DFT results

1. V_O near the a-La₂O₃/a-SiO₂ interface, at a depth of 4.9 Å in amorphous La₂O₃ from interface 1, 4-fold coordinated by La: r2SCAN (remark: one site in one model; the glass itself may hold the carrier; includes a wider rearrangement of the stack; the carrier is trapped on other atoms nearby; not converged with the cell's size; the same calculation in HSE06 missed its lab check) thermodynamic transition level ε(0/-1) relative to the valence band maximum of amorphous La₂O₃ 3.52 eV